Computed values

Ti2Fe2Ni2GaAl [P-4m2] / MS0 / net moment: 0.25 μB/atom
Nb2Co4AlGa [P4/mmm], superlattice, 1/1 stacking / SCAN / net moment: 0.50 μB/atom